Ca2O7Pt2 (Fd-3m, cubic), (3 3 1) face by DFT (r2SCAN) → surface energy per unit area 1.45 J/m^2
half-Heusler TiIrAs (F-43m) by DFT (r2SCAN) → heat of formation -0.97 eV per atom